rhombohedral aluminium carbide (space group R3̄m, No. 166), +1.6% biaxial (0001) strain at constant perpendicular cell length | PBE | average nearest-neighbor distance ⟨dNN⟩ 1.990 Å | shortest C nearest-neighbour distance 1.933 Å | largest C–ligand distance in the first coordination shell 2.208 Å
TaSnS₄, free-standing 2D crystal, using the TaSnSe₄ cell parameters | PBEsol | average nearest-neighbor distance ⟨dNN⟩ 2.495 Å | height difference Δz between the highest and lowest atoms 2.750 Å | mean bond length between the S site and its 3 nearest neighbours 2.567 Å
Au₄InGe (space group P6̄m2, No. 187), using the Cu₄InGe cell parameters | PBE | average nearest-neighbor distance ⟨dNN⟩ 2.573 Å | average distance from the Au site to the atoms in its nearest-neighbour shell 2.791 Å
ZrSeTe, free-standing 2D crystal, biaxially strained in plane by -1% | PBE | average nearest-neighbor distance ⟨dNN⟩ 2.760 Å | height difference Δz between the highest and lowest atoms 3.405 Å | shortest Zr nearest-neighbour distance 2.679 Å | largest Zr–ligand distance in the first coordination shell 2.922 Å